Computed values

At the rev-vdW-DF2 level, the saddle-point configuration for an inward O hop at the (Si,Ti)-terminated TiSi(210) surface (axes b < c < a, the most weakly bound atom of an adsorbed layer of 10.3 O atoms/nm² (10 per cell), with the others left on the surface, between its most stable site on the surface and that up to 2.15 Å deep) shows an O height above the topmost atoms of the clean surface of 0.13 Å, a distance from the oxygen atom to its nearest titanium neighbor of 1.84 Å, a distance from the oxygen atom to its nearest silicon neighbor of 2.09 Å, a d(O–O) to the nearest other atom of the adlayer of 2.41 Å and an atoms-in-molecules (AIM) charge of oxygen of -1.22 e.